First-principles data

hydroxylated m-HfO<sub>2</sub>(-111) with 2.3 terminal and 2.3 bridging OH groups per nm², reaction O-H* + AlEt3 → O-AlEt2* + C2H6 (first ligand exchange), surface cell area 1.31 nm² by ωB97M-V//r²SCAN+rVV10 (remark: not checked against measurements; includes a rearrangement after desorption; other bonds change too) -> desorption energy of the gaseous product -0.52 eV
amorphous oxide of In and Zn in the atomic ratio 1:1, O atom (bonded to 3 In and 1 Zn; 2.91 Å from the defect) at interstitial H (charge +1; as a hydroxyl; nearest metals In at 2.6 Å, In at 2.6 Å, In at 2.7 Å, In at 2.8 Å and In at 2.8 Å) by LAK on r²SCAN geometries (remark: such values missed their lab check; a learned potential made the glass; includes a lasting rearrangement of the glass; the sign means little, as η is near 1) -> ¹⁷O quadrupole coupling C_Q (eQV_zz/h) 2.85 MHz
the gas-phase reaction Ir(MeCp)(chd) → Ir(chd) + MeCp, chd: 1,3-cyclohexadiene by ωB97M(2)//PBE0-D3(BJ) (remark: not checked against measurements) -> enthalpy of bond dissociation at 298 K 556.4 kJ/mol
gaseous Sr(allyl), name: (allyl)strontium by binary-encounter-Bethe (BEB) theory on Hartree-Fock orbitals with an ωB97M-V threshold (remark: not checked against measurements) -> electron-impact total ionization cross section (TICS) at 8 eV 3.08 Å², electron-impact total ionization cross section (TICS) at 10 eV 4.80 Å², electron-impact total ionization cross section (TICS) at 12 eV 6.01 Å², electron-impact total ionization cross section (TICS) at 15 eV 7.60 Å², electron-impact total ionization cross section (TICS) at 20 eV 9.80 Å², electron-impact total ionization cross section (TICS) at 30 eV 12.3 Å²